First-principles data

formula; symmetry; system; theory; density of states within about 0.4 eV of the Fermi level [states/eV per atom]
tetragonal TiNbCN; I41md, no. 109; Mo replacing Nb, 1 in 8; r²SCAN+SOC; 0.354